Simulation summary

silicon (111) surface, fully hydrogen-terminated with one H per top Si atom, after adsorbing 1.7 HF per nm², removal of one surface atom as SiF2(g), 1.15 nm² slab cell by HSE06//r2SCAN+rVV10 (remark: not checked against measurements; a rebuilt layer, which a real surface needn't reach; an upper bound) -> ΔE_removal at the most favorable site found, with any ligands drawn from the surface 1.52 eV